First-principles data

crystal  functional  interface energy [J/m²]
film of ScAg4 on Si(111)  DFT-r2SCAN  0.38